Calculated properties

Crystal & Case & Theory & Remark & Result \\
\hline
bare a-HfO2 & bis(cyclopentadienyl)ruthenium adsorbed, 1.19 nm² surface unit cell & r2SCAN+rVV10 & one patch of a glass that a learned potential made & molecular adsorption energy (negative if bound) -1.21 eV \\
bare TiN(100) slab & TiBr4 adsorbed, 1.16 nm² surface unit cell & transition-state theory on r2SCAN+rVV10 & not checked against measurements & Arrhenius activation energy of molecular desorption (250 °C) 4.23 eV; log10 of the prefactor of molecular desorption in s⁻¹ (250 °C) 18.3; log10 of the rate constant of molecular desorption in s⁻¹ (150 °C) -32.2; log10 of the rate constant of molecular desorption in s⁻¹ (250 °C) -22.5; log10 of the rate constant of molecular desorption in s⁻¹ (350 °C) -16.0; log10 of the rate constant of molecular desorption in s⁻¹ (450 °C) -11.3 \\